Calculated properties

(11-20)-oriented ZrHf2C2N surface (space group No. 156), 9.8 Å thick
functional: GGA-PBEsol
E_vac − E_F: 3.43 eV

CaZr2Ir2 (space group Fmmm)
functional: r2SCAN meta-GGA
c-axis length: 11.03 Å
density: 8.977 g cm⁻³
mean nearest-neighbour (NN) spacing: 2.793 Å
average bond length from Zr to its 4 closest atoms: 2.695 Å